Calculated properties

Cs₂AuTaS₄ (C2); an optimally tuned hybrid with spin-orbit coupling; calculated band gap 3.71 eV
ErCuS₂ (Pnma); r2SCAN (remark: 4f levels left out); calculated band gap 1.92 eV
NaRhF6 (R-3); r2SCAN; calculated band gap 0.21 eV
NaGaTe₂ (I4/mcm); DD-RSH-CAM with spin-orbit coupling; calculated band gap 1.10 eV
CdSnSBr₂ (Cmcm); DD-r2SCANH with spin-orbit coupling; calculated band gap 3.49 eV [expt.: CdSnSBr2 (orthorhombic): band gap = 2.72 eV]
Li2ZnCl4 (I-42m); r2SCAN+rVV10; calculated band gap 5.48 eV
antifluorite Li2Te (Fm-3m); HSE06; calculated band gap 3.18 eV
LuAlSe3 (P21/m); HSE06; calculated band gap 2.75 eV